Computed values

Q: What does PET-OMAD-S+D3(BJ) (machine-learned potential) give for Ga3P2As in No. 21?
A: The formation energy is -0.3 eV per atom.